Calculated properties

Task: estimate the r2SCAN result for the (010) surface of GaAl4P2Sb3 (Cm) (6.2 Å film).
Answer: surface formation energy 0.73 J m-2

Task: estimate the HSE06 result for a (100)-oriented surface of tetragonal Ga2PdPtLa (P4/nmm, No. 129) (8.6 Å film) (remark: doubtful: it includes the strain energy of another functional's geometry).
Answer: surface formation energy 1.16 J m-2

Task: estimate the PBEsol result for a (11-20)-oriented surface of trigonal MoW2Ta3 (P3m1, No. 156) (6.8 Å film).
Answer: surface formation energy 3.10 J m-2

Q: What does r2SCAN give for the (001) surface of Ta2Mo2C3 (C2/m) (5.2 Å film)?
A: The surface formation energy is 2.32 J m-2.

Q: What does SOGGA give for a (001)-oriented surface of orthorhombic In4IrLa (Pmma, No. 51) (7.4 Å film) (remark: doubtful: it includes the strain energy of another functional's geometry)?
A: The surface formation energy is 1.10 J m-2.

Q: What does HSE06 give for a (100)-oriented surface of tetragonal KHI2 (I4/mcm, No. 140) (7.9 Å film)?
A: The surface formation energy is 0.02 J m-2.

Q: What does MACE-MPA-0 (machine-learned potential) give for a (001)-oriented surface of orthorhombic In2PdCa (Cmcm, No. 63) (11.6 Å film)?
A: The surface formation energy is 0.87 J m-2.

Task: estimate the HSEsol+SOC result for a (110)-oriented surface of monoclinic RuOsP4 (P2/m, No. 10) (12.6 Å film) (remark: doubtful: it includes the strain energy of another functional's geometry).
Answer: surface formation energy 2.04 J m-2

Q: What does PET-OMAD-S (machine-learned potential) give for the (11-20) surface of Nb2CN (P3m1) (7.7 Å film)?
A: The surface formation energy is 2.60 J m-2.

Q: What does HSE06 give for the (100) surface of CaSc2Pd2 (P4/mbm) (7.8 Å film) (remark: doubtful: it includes the strain energy of another functional's geometry)?
A: The surface formation energy is 1.10 J m-2.

Q: What does HSE06 give for a (11-20)-oriented surface of rhombohedral Ti2CSb (R-3m, No. 166) (4.8 Å film) (remark: doubtful: it includes the strain energy of another functional's geometry)?
A: The surface formation energy is 1.89 J m-2.

Q: What does HSE06 give for a (010)-oriented surface of orthorhombic Ag2CoSc3 (Cmmm, No. 65) (13.7 Å film) (remark: doubtful: it includes the strain energy of another functional's geometry)?
A: The surface formation energy is 1.37 J m-2.

Q: What does HSE06 give for the (101) surface of Ir2AuZn3 (P4/mmm) (11.6 Å film) (remark: doubtful: it includes the strain energy of another functional's geometry)?
A: The surface formation energy is 1.94 J m-2.

Task: estimate the LDA result for the (0001) surface of BaMg3 (P63/mmc) (10.7 Å film) (remark: doubtful: it includes the strain energy of another functional's geometry).
Answer: surface formation energy 0.55 J m-2

Q: What does EAM (force field) give for the (110) surface of Ti2Fe (I4/mmm) (6.3 Å film)?
A: The surface formation energy is 1.62 J m-2.

Task: estimate the PBEsol result for the (001) surface of LiCaSb (Pnma) (8.2 Å film).
Answer: surface formation energy 0.79 J m-2